Calculated properties

When an O atom (neighbours Ga at 1.82 Å (which has 4 O), Zn at 1.93 Å (5 O), In at 2.26 Å (6 O)) in InGaZnO4 (amorphous, quench rate = 3 K/ps) (defect-free, quenched sample 2, rearranged to a lower form, 1 eV broadening, energy scale calibrated to ZnO's measured peak) is calculated with r²SCAN with a full core hole (remark: not checked against measurements; a learned potential made the glass), the absolute height of the 1st of 3 peaks in the oxygen K-edge absorption spectrum is 1.09 Mb, the O K-edge absorption cross section at the 2nd of 3 peaks is 0.69 Mb and the oxygen K-edge X-ray absorption cross section at peak 3 of 3 is 0.38 Mb.